formula & system & theory & remark & energy of the reversed state relative to the start, with the dopants left in place [meV per formula unit] & spontaneous polarization (half the charge switched along c) [μC/cm²] \\
\hline
polar orthorhombic (Pca21) HfO2 with uncompensated vacancies on 1.56% of the O sites & (001) film at 0% biaxial strain, Hf32O63 cell, uniform polarization reversal with the polar and spacer layers swapping roles & r²SCAN & not checked against measurements & 8.4 & 52.5 \\
polar orthorhombic Hf$_{0.5}$Zr$_{0.5}$O$_{2}$ (space group Pca2_1) with 6.25% of the cations replaced by Zn and 6.25% by W & mechanically free, single SQS configuration Hf$_{14}$Zr$_{14}$Zn$_{2}$W$_{2}$O$_{64}$, uniform polarization flip, spacer layers turn polar and polar layers turn into spacers & GGA-PBEsol & not checked against measurements & 6.8 & 53.3 \\
polar orthorhombic Hf$_{0.5}$Zr$_{0.5}$O$_{2}$ (space group Pca2_1) with 12.5% of the cations replaced by Sc and 6.25% by W & mechanically free, single SQS configuration Hf$_{13}$Zr$_{13}$Sc$_{4}$W$_{2}$O$_{64}$, uniform polarization flip, spacer layers turn polar and polar layers turn into spacers & r2SCAN+rVV10 & not checked against measurements & -1.5 & 49.1 \\